Simulation summary

At the DFT (PBE) level, CaV$_2$O$_6$ (calcium metavanadate) [C2/m] shows a formation enthalpy of -2.6 eV atom⁻¹. Experiment gives it a formation enthalpy of -2329.3 kJ/mol (single crystal, 298 K).

According to r²SCAN+rVV10, TiVCN [P4/mmm] (remark: doubtful: it includes the strain energy of another functional's geometry) has a formation enthalpy of -1.3 eV atom⁻¹.

At the LAK level, SnGeSi$_4$ [Cm] (remark: doubtful: it includes the strain energy of another functional's geometry) shows a formation enthalpy of 0.2 eV atom⁻¹.

At the DFT (PBEsol) level, Ti$_2$NCl [P$\bar{3}$m1] shows a formation enthalpy of -1.4 eV atom⁻¹.

At the PET-OMat-S (machine-learned potential) level, InGa2N3 [Cmc21] shows a formation enthalpy of -0.3 eV atom⁻¹.

At the r2SCAN meta-GGA level, Al$_3$InP$_2$As$_2$ [P1] shows a formation enthalpy of -0.6 eV atom⁻¹.

At the PET-OMat-S (machine-learned potential) level, CdHgSeTe [P3m1] shows a formation enthalpy of -0.3 eV atom⁻¹.

At the DFT (PBEsol) level, ScTiBiAlO$_6$ [R3] shows a formation enthalpy of -2.6 eV atom⁻¹.

At the PBEsol+D3(BJ) level, Na2GeTeO6 [R3] (remark: doubtful: it includes the strain energy of another functional's geometry) shows a formation enthalpy of -1.7 eV atom⁻¹.

At the SevenNet-l3i5+D3(BJ) (machine-learned potential) level, ordered Cd$_{0.5}$Zn$_{0.5}$Te [R3m] shows a formation enthalpy of -0.4 eV atom⁻¹.

At the MACE-MPA-0 (machine-learned potential) level, Ba$_2$SrSi$_6$ [C2/m] shows a formation enthalpy of -0.4 eV atom⁻¹.

According to SevenNet-0 (machine-learned potential), α-titanium(III) oxide has a formation enthalpy of -2.9 eV atom⁻¹. Measurements on Ti2O3 (R-3c) find a formation enthalpy of -1520.8 kJ/mol, or -3.1525 eV/atom (298 K).

According to rev-vdW-DF2, NbSeTe [P6$_3$mc] has a formation enthalpy of -0.6 eV atom⁻¹.

At the MACE-MPA-0+D3(BJ) (machine-learned potential) level, ordered Hf$_{0.5}$Zr$_{0.5}$Se$_2$ [I$\bar{4}$m2] shows a formation enthalpy of -1.2 eV atom⁻¹.

At the DFT-LDA level, CaSnGeO5 [C2/c] shows a formation enthalpy of -2.4 eV atom⁻¹.

According to r²SCAN+D3(BJ), rhombohedral BiI3 [R-3] (remark: doubtful: it includes the strain energy of another functional's geometry) has a formation enthalpy of -0.8 eV atom⁻¹. When BiI3 (R-3) is measured, the formation enthalpy is -150 kJ/mol (298 K).

At the SevenNet-l3i5 (machine-learned potential) level, Cd$_6$TeS$_3$Se$_2$ [Cm] shows a formation enthalpy of -0.6 eV atom⁻¹.

According to WC, TaNb6N7 [P-6m2] (remark: doubtful: it includes the strain energy of another functional's geometry) has a formation enthalpy of -1.3 eV atom⁻¹.

According to DFT (PBE), a 2D form of Sn$_2$ScBiSb$_2$Te$_8$ (remark: doubtful: it includes the strain energy of another functional's geometry) has a formation enthalpy of -0.4 eV atom⁻¹.

At the MACE-MPA-0 (machine-learned potential) level, MgZnGeS$_4$ [Imma] shows a formation enthalpy of -0.6 eV atom⁻¹.

According to BLYP, GeSiCSn [R3m] (remark: doubtful: it includes the strain energy of another functional's geometry) has a formation enthalpy of 0.4 eV atom⁻¹.

According to DFT (PBE), AlSb [F-43m] has a formation enthalpy of -0.2 eV atom⁻¹. When it is measured, the formation enthalpy is -50.4 kJ/mol, or -0.261 eV/atom (zincblende, 298.15 K).

According to DFT (PBE), In$_6$Ga$_2$P$_6$AsSb [Cm] has a formation enthalpy of -0.2 eV atom⁻¹.

At the MACE-MPA-0 (machine-learned potential) level, ordered Hf$_{0.75}$Ti$_{0.25}$O$_2$ [Immm] shows a formation enthalpy of -3.6 eV atom⁻¹.

At the SevenNet-0 (machine-learned potential) level, a sheet of 1T-TiSe2 [P-3m1] (1 layer) (remark: doubtful: it includes the strain energy of another functional's geometry) shows a formation enthalpy of -1.1 eV atom⁻¹.

According to DFT (PBEsol), Si$_2$Sb$_3$AsO$_{14}$ [P3] has a formation enthalpy of -1.3 eV atom⁻¹.

According to PBE+D3(BJ), α-copper indium diselenide (remark: doubtful: it includes the strain energy of another functional's geometry) has a formation enthalpy of -0.4 eV atom⁻¹. Experimentally, CuInSe2 (I-42d) has a formation enthalpy of -200 kJ/mol.

At the r2SCAN meta-GGA level, Mg$_6$CdHgF$_{16}$ [C2/m] shows a formation enthalpy of -3.4 eV atom⁻¹.

According to SevenNet-0+D3(BJ) (machine-learned potential), Ge2N2O [Cmc21] has a formation enthalpy of -0.7 eV atom⁻¹.

At the r²SCAN+D4 level, Cd$_6$MgHg$_5$S$_6$Te$_6$ [P31m] (remark: doubtful: it includes the strain energy of another functional's geometry) shows a formation enthalpy of -0.5 eV atom⁻¹.

According to PET-OMat-S+D3(BJ) (machine-learned potential), a 2D form of Sn$_3$S$_5$Se [R3] (layer number N = 1) has a formation enthalpy of -0.4 eV atom⁻¹.

According to DFT (PBE), B2 NiMn (remark: doubtful: it includes the strain energy of another functional's geometry) has a formation enthalpy of -0.1 eV atom⁻¹.